Calculated properties

Crystal & Space group & Case & Functional & Remark & Result \\
\hline
WTa$_4$C$_2$N$_3$ & Cm & neutral Ta vacancy (VTa) (next to 3 C and 3 N), 30-atom cell, from the pure elements & PET-MAD-S 1.6 (machine-learned potential) & - & formation energy 4.03 eV \\
Ti2W2AlC3 & P63mc & - & AM05 & - & density of states within about 0.4 eV of the Fermi level 0.283 states/eV per atom \\
Al$_2$Cu$_2$NbTa & Amm2 & neutral Cu vacancy (VCu) (site 3 of 3), 36-atom cell, from the pure elements & PBEsol & - & formation energy 1.90 eV \\
PtRuTa$_2$(001) surface & C2/m & 9.7 Å film & HSE06 & - & work function 4.32 eV \\
Cs4ZnAs2 & R-3m & - & B3LYP & - & calculated widest gap near the Fermi level 1.707 eV; calculated gap between filled and empty levels 1.707 eV \\
SnAuPd$_4$(100) surface & C2/m & 12.5 Å film & HSE06 & - & calculated band gap 0.00 eV \\
FeN2 & Pnnm & (010) surface, 9.1 Å film & r2SCAN+rVV10 & - & work function 4.33 eV \\
FeCoNi & Pnma & (001) surface, 14.9 Å film & optPBE-vdW & - & density of states within about 0.2 eV of the Fermi level 1.024 states/eV per atom; spin polarisation near the Fermi level -65.23 %; largest spin moment on one atom 2.889 μB \\
BiSn$_2$Sr$_2$ & Cmmm & - & PBEsol & without LO-TO splitting & highest zone-center phonon frequency 174 cm-1 \\
TiSe5 & Cmcm & - & r2SCAN0 & doubtful: the k-mesh, or the interpolation on it, may be too coarse & calculated widest gap near the Fermi level 0.423 eV; calculated gap between filled and empty levels 0.423 eV \\
Ga$_3$Ni$_4$Ge & R3 & neutral Ge antisite on the Ni site (GeNi) (next to 6 Ga, 1 Ge and 6 Ni), 32-atom cell, from the pure elements & MACE-MPA-0 (machine-learned potential) & - & formation energy 2.40 eV \\
AlFe$_3$Nb$_2$ & P6$_3$/mmc & - & optB88-vdW & - & density of states within about 0.4 eV of the Fermi level 0.984 states/eV per atom; spin polarisation near the Fermi level 18.30 %; largest spin moment on one atom 1.615 μB \\
Co$_4$Mo & C2/m & - & CHGNet 0.3.0 (machine-learned potential) & - & volume 11.5 Å³/atom \\
FeLiCs$_2$Cl$_6$ & Fm-3m & - & MS-PBEl & not the ground state & calculated band gap 1.43 eV \\
Ag$_2$NaCl$_3$(100) surface & I4/mmm & 7.8 Å film & HISS & - & electron affinity 3.03 eV \\
HfNbTi$_{2}$O$_{8}$ & Pmm2, #25 & nitrogen substitutional on oxygen (site 8 of 8), 1 out of 16 & r2SCAN+D3(BJ) & - & density of states within about 0.4 eV of the Fermi level 0.204 states/eV per atom \\
Al$_4$ReNb$_{11}$ & Cc & far pair & LDA & - & density of states within about 0.4 eV of the Fermi level 1.130 states/eV per atom \\
X1-lutetium monosilicate & - & W-on-Lu substitution (WLu) (site 2 of 2), 1 in 8 & mBEEF & - & net spin moment of the cell 3 μB; largest spin moment on one atom 2.272 μB \\
Al$_9$Ru$_2$Y$_3$ & Immm & neutral Al vacancy (VAl) (9-fold site), 42-atom cell & r2SCAN & - & density of states within about 0.4 eV of the Fermi level 0.432 states/eV per atom \\
V2Mo5 & C2/m & (001) surface, 13.6 Å film & MACE-MPA-0 (machine-learned potential) & - & surface energy 3.41 J/m2 \\
Al$_6$Ga$_3$Zn$_2$ & R-3m & neutral Ga vacancy (VGa) (site 1 of 2), 44-atom cell, from the pure elements & r2SCAN & - & formation energy 0.13 eV \\
Mo$_2$WNb$_3$ & Cmmm & neutral Nb vacancy (VNb) (next to 6 Mo and 2 Nb), 24-atom cell, from the pure elements & PET-OMat-S (machine-learned potential) & - & formation energy 3.80 eV \\
IrCa$_4$ & Pm-3m & - & vdW-DF2 & - & density of states within about 0.4 eV of the Fermi level 0.685 states/eV per atom \\
ordered Ta$_{0.5}$Nb$_{0.5}$W$_2$(11-20) surface & P-3m1 & 6.8 Å film & r2SCAN & - & work function 4.75 eV \\